DFT results

r2SCAN+rVV10 gives BiTeCl/GeBi₂Te₄ bilayer (remark: unreliable, as it has next to no gap) a binding energy of 10.9 meV/Å², a spacing of 3.44 Å and an interface dipole of 0.0660 eV. r2SCAN+rVV10 predicts that WTeSe/MgAl₂Se₄ bilayer has a binding energy of 14.3 meV/Å², a spacing of 3.56 Å and an interface dipole of 0.0806 eV.